First-principles data

We ran r²SCAN on HSE06 geometries on a Si–Zr defect pair (Si_La–Zr_La) in A-type lanthanum(III) oxide (charge +1, spin 1/2, about Cs symmetry, nucleus: La with 7 O at 2.37 to 2.72 Å, 5.76 Å from the atom with the most spin, mean of 2 alike) (remark: hardly checked against measurements for such a metal; this charge is never the stable one; the isotropic part lacks core polarization) and found that its ¹³⁹La isotropic hyperfine coupling constant is 8.18 MHz and its lanthanum-139 axial hyperfine parameter b (with A∥ = a + 2b) is 0.32 MHz.
We ran HSE06 hybrid DFT on La on Hf's site next to interstitial Li in monoclinic HfO2 (space group P21/c) (charge +2, spin 1, about C1 symmetry, nucleus: La with 7 O at 2.29 to 2.44 Å, part of the defect, 2.38 Å from the atom with the most spin) (remark: the isotropic part lacks core polarization) and found that its ¹³⁹La isotropic hyperfine coupling constant is 89.2 MHz and its lanthanum-139 axial hyperfine parameter b (with A∥ = a + 2b) is -16.5 MHz.